{"compound": "AlCuIrTi", "space_group": "F4̄3m, #216", "system": "neutral copper on the aluminum site, 32-atom cell", "method": "r2SCAN+SOC", "density of states N(E) averaged over approximately EF ± 0.4 eV [states/eV per atom]": 0.636}
{"compound": "GaZnNi₂Sc₄", "space_group": "R3̄m, #166", "system": "lithium atom occupying a nickel lattice site, 1 in 8", "method": "r2SCAN+rVV10", "density of states N(E) averaged over approximately EF ± 0.4 eV [states/eV per atom]": 0.621}
{"compound": "CuIr₂O₆", "space_group": "P4₂/mnm, #136", "system": "(100) face, 6.7 Å film", "method": "GGA-PBEsol", "density of states N(E) averaged over approximately EF ± 0.2 eV [states/eV per atom]": 0.608}
{"compound": "Nb2MnSi2", "space_group": "P4/mbm", "system": "(100) surface, 12.6 Å film", "method": "HSE", "remark": "not the ground state; doubtful: it includes the strain energy of another functional's geometry", "γ_surf [J/m2]": 2.66}